Calculated properties

- HfZrN₂ in P4/mmm, tetragonal, at a pressure of 6 GPa: RPBE atomic volume 11.8 Å³ per atom